Simulation summary

- Ta$_2$TiSi$_2$ [P4/mbm]: MACE-MPA-0 (machine-learned potential) lowest optical phonon at the zone centre (negative if imaginary) 90.08 cm⁻¹
- NbK$_2$FrO$_4$ [I-42m], +3% shear strain between [110] and [001]: GGA-PBEsol calculated smallest direct gap 3.690 eV
- CoTi$_5$ [Cmmm]: HSE density of states within about 0.2 eV of the Fermi level 0.766 states/eV per atom
- Al$_6$Ta$_3$Hf$_2$ [Cmmm]: MN12-L density of states within about 0.4 eV of the Fermi level 0.474 states/eV per atom
- Cd$_2$Pb$_2$SSe$_3$ [P3m1]: GGA-PBEsol volume 31.7 Å³/atom
- AuCuNi$_2$S$_8$ [C2/m]: r2SCAN+rVV10 density of states within about 0.4 eV of the Fermi level 0.424 states/eV per atom
- Ni2ZrSnO6 [R3], spins ferromagnetic: PBEsol+SOC net magnetic moment 0.40 μB/atom
- MoHfSi$_3$C$_5$ [P3m1]: SCAN+rVV10 (remark: doubtful: the average over energy may be far from the value at the Fermi level itself, and can even change the other way) density of states within about 0.2 eV of the Fermi level 0.365 states/eV per atom